Within HSEsol, AlGa3Te2SeS (P3m1, No. 156) (remark: doubtful: it includes the strain energy of another functional's geometry) is found to have a mixing energy relative to Ga4Te2SeS and Al4Te2SeS in the P3m1 structure of 14.71 meV per atom.
Al3GaTe2SeS (P3m1, No. 156) was studied in HSEsol (remark: doubtful: it includes the strain energy of another functional's geometry), where its mixing energy relative to Ga4Te2SeS and Al4Te2SeS in the P3m1 structure equals -23.04 meV per atom.